1. ZrTi5N6 (C2/m): r2SCAN bulk modulus B 284 GPa
2. BaAg2GeTe4 (I222): r2SCAN+rVV10 bulk modulus B 30 GPa
3. BaLa2TiO6 (Pc): r2SCAN bulk modulus B 137 GPa
4. V2WC3 (P63/mmc): r2SCAN bulk modulus B 342 GPa
5. Mg2W3O8 (R3m): r2SCAN+U bulk modulus B 155 GPa
6. Hf16N15 (Im-3m): r2SCAN bulk modulus B 270 GPa
7. SrGe2O5 (Pbam): r2SCAN bulk modulus B 160 GPa
8. tetragonal dimolybdenum nitride: r2SCAN bulk modulus B 320 GPa [experiment: Mo2N (phase not stated): bulk modulus 301 GPa]
9. Ga2BAsS2 (P3m1): r2SCAN+rVV10 bulk modulus B 50 GPa
10. N-melilite (Y2Si3O3N4): r2SCAN bulk modulus B 171 GPa
11. Cs3InAs2 (P21/c): r2SCAN+rVV10 bulk modulus B 15 GPa
12. TiOsIr2 (P4/mmm): r2SCAN bulk modulus B 323 GPa
13. BaSr3Mn4O12 (Im-3m): r2SCAN+U bulk modulus B 184 GPa
14. BaPbW2O8 (I-4): r2SCAN+rVV10 bulk modulus B 73 GPa
15. ordered In0.5Al0.5P (Pmn21): r2SCAN bulk modulus B 79 GPa
16. W4Si3O16 (P-4): r2SCAN+U bulk modulus B 55 GPa
17. CaZn2As2 (P-3m1): r2SCAN bulk modulus B 65 GPa
18. CsCl-type CuBe: r2SCAN+rVV10 bulk modulus B 159 GPa
19. LaTh2CuAs4 (I-42d): r2SCAN bulk modulus B 85 GPa
20. Sm3O3(PO4) (P21/c): r2SCAN bulk modulus B 86 GPa
21. Ca2Sn (Pnma): r2SCAN bulk modulus B 33 GPa
22. Sc2TcCu (P4/mmm): r2SCAN bulk modulus B 108 GPa
23. MgTaC2 (R-3m): r2SCAN bulk modulus B 189 GPa
24. LaAuIn4 (Cmcm): r2SCAN bulk modulus B 65 GPa